Computed values

crystal & space group & method & remark & result \\
\hline
monoclinic BaMn₂O₆Tb & P2₁/c & r²SCAN+U & 4f levels left out & net magnetic moment excluding 4f moments 7 μB per formula unit; magnetic polarization J with 4f moments omitted 0.70 T; degree of spin polarisation at the Fermi energy in per cent (4f moments omitted) 100 \\
orthorhombic DyMnO₃ & - & r²SCAN+U & - & net magnetic moment excluding 4f moments 4 μB per formula unit; magnetic polarization J with 4f moments omitted 0.82 T \\
rhombohedral Mg₂Ni₉Pr & R3̄m & r2SCAN & - & net magnetic moment excluding 4f moments 3.24 μB per formula unit; magnetic polarization J with 4f moments omitted 0.24 T; degree of spin polarisation at the Fermi energy in per cent (4f moments omitted) -51 \\
tetragonal Cu₃DyO₈Pb₂Sr₂ & P4/mmm & r²SCAN+U & - & net magnetic moment excluding 4f moments 0.00 μB per formula unit \\